Simulation summary

We ran r2SCAN on Zn₄CdS₅ (I4̄m2) and found that its harmonic mean of the directional hole effective masses is 0.423 m_0.